B5AlP5As [No. 156] (under uniaxial strain of -3% in the [11-20] direction) was studied in GFN1-xTB (tight binding), where its energy relative to the unstrained cell equals 10.55 meV/atom and its uniaxial stress, positive in tension equals -8.396 GPa.
Within PET-OMat-S (machine-learned potential), the Ti-Cu-Al compound TiCu2Al [No. 194] (under biaxial strain of -0.75% in the (0001) plane) is found to have an energy relative to the unstrained cell of 1.457 meV/atom and a mean in-plane stress, positive in tension of -2.228 GPa.
Within WC, the indium titanium fluoride In2TiF6 [No. 164] (under uniaxial strain of +0.8% in the [1-100] direction) is found to have an energy relative to the unstrained cell of 0.051 meV/atom and a uniaxial stress, positive in tension of 0.135 GPa.
Within DFT-r2SCAN, Pb4SbAsBr2 [No. 119] (under biaxial strain of +1.5% in the (001) plane) is found to have an energy relative to the unstrained cell of 4.081 meV/atom and a mean in-plane stress, positive in tension of 1.312 GPa.
the barium lead tin oxide BaPbSn2O6 [No. 38] (under biaxial strain of +0.5% in the (001) plane) was studied in DFT-r2SCAN, where its energy relative to the unstrained cell equals 0.458 meV/atom and its mean in-plane stress, positive in tension equals 1.328 GPa.
rubidium lead trichloride (RbPbCl3) [No. 148] (+1.6% biaxial strain parallel to (11-20), zero out-of-plane strain) was studied in SevenNet-0+D3(BJ) (machine-learned potential), where its energy relative to the unstrained cell equals 1.560 meV/atom and its mean in-plane stress, positive in tension equals 0.443 GPa.
Within CHGNet 0.3.0 (machine-learned potential), TiVN2 [C2/m] (+1.5% uniaxial strain along [001], other dimensions held) is found to have an energy relative to the unstrained cell of 1.713 meV/atom and a uniaxial stress, positive in tension of 3.815 GPa.
Within DFT-r2SCAN, Cd4ZnSTeSe3 [No. 5] (under uniaxial strain of +1.6% in the [010] direction) is found to have an energy relative to the unstrained cell of 0.641 meV/atom and a uniaxial stress, positive in tension of 0.516 GPa.
α-Ga4GeO8 (under uniaxial strain of +3% in the [010] direction) was studied in MACE-MPA-0 (machine-learned potential), where its energy relative to the unstrained cell equals 7.723 meV/atom and its uniaxial stress, positive in tension equals 7.205 GPa.
Within rVV10, C4H8N2O2Se [No. 2] (under biaxial strain of +1% in the (010) plane) is found to have an energy relative to the unstrained cell of 0.130 meV/atom and a mean in-plane stress, positive in tension of 0.250 GPa.
FeSeO [No. 14] (under biaxial strain of +2.4% in the (100) plane) was studied in DFT-PBEsol, where its energy relative to the unstrained cell equals 15.04 meV/atom and its mean in-plane stress, positive in tension equals 8.278 GPa.
Within PET-OMat-S (machine-learned potential), lithium hexafluoromolybdate(IV) (Li2MoF6) [No. 149] (under biaxial strain of -1.5% in the (0001) plane) is found to have an energy relative to the unstrained cell of 1.520 meV/atom and a mean in-plane stress, positive in tension of -1.398 GPa.
Within DFT-PBEsol, the magnesium silver fluoride Mg2AgF5 [No. 63] (+2% biaxial strain parallel to (001), zero out-of-plane strain) is found to have an energy relative to the unstrained cell of 5.214 meV/atom and a mean in-plane stress, positive in tension of 3.193 GPa.
Cu2HgGeSe2Te2 [No. 38] (under uniaxial strain of +1.2% in the [100] direction) was studied in PET-OMAD-S+D3(BJ) (machine-learned potential), where its energy relative to the unstrained cell equals 0.546 meV/atom and its uniaxial stress, positive in tension equals 0.635 GPa.
In2Ga3As4Sb [No. 119] (+2% strain along [100], no Poisson relaxation) was studied in DFT-r2SCAN, where its energy relative to the unstrained cell equals 3.431 meV/atom and its uniaxial stress, positive in tension equals 2.132 GPa.
YScN2 [C2] (+2% biaxial strain in the (010) plane) was studied in DFT-PBEsol, where its energy relative to the unstrained cell equals 12.53 meV/atom and its mean in-plane stress, positive in tension equals 7.814 GPa.
Within PET-MAD-S 1.6 (machine-learned potential), magnesium orthogermanate (Mg2GeO4) [No. 122] (under biaxial strain of +1.5% in the (001) plane) is found to have an energy relative to the unstrained cell of 2.283 meV/atom and a mean in-plane stress, positive in tension of 1.917 GPa.
Cu3PSe4 [Pmn21] (-3% biaxial strain in the (001) plane) was studied in DFT-PBEsol, where its energy relative to the unstrained cell equals 16.62 meV/atom and its mean in-plane stress, positive in tension equals -4.412 GPa.
dihafnium sulfide (Hf2S) [No. 194] (-2.4% strain along [1-100], no Poisson relaxation) was studied in DFT-r2SCAN, where its energy relative to the unstrained cell equals 7.822 meV/atom and its uniaxial stress, positive in tension equals -5.450 GPa.
LiCo2IO6 [No. 146] (under biaxial strain of +1.5% in the (10-10) plane) was studied in DFT-PBEsol, where its energy relative to the unstrained cell equals 2.719 meV/atom and its mean in-plane stress, positive in tension equals 3.246 GPa.
MgInSnSb [P4mm] (+1.5% uniaxial strain along [001], other dimensions held) was studied in DFT-PBEsol, where its energy relative to the unstrained cell equals 0.553 meV/atom and its uniaxial stress, positive in tension equals 0.861 GPa.
Within DFT-PBEsol, Cu4Cd2Ge2SeSTe6 [No. 8] (under biaxial strain of -1.5% in the (001) plane) is found to have an energy relative to the unstrained cell of 3.760 meV/atom and a mean in-plane stress, positive in tension of -1.468 GPa.
the Co-Ni compound Co5Ni4 [No. 139] (under +1.5% shear between [001] and [110]) was studied in PET-OMat-S (machine-learned potential), where its energy relative to the unstrained cell equals 1.037 meV/atom and its shear stress equals 2.064 GPa.
Within DFT-PBEsol, orthorhombic barium metasilicate (under biaxial strain of -2.4% in the (100) plane) is found to have an energy relative to the unstrained cell of 6.842 meV/atom and a mean in-plane stress, positive in tension of -2.762 GPa.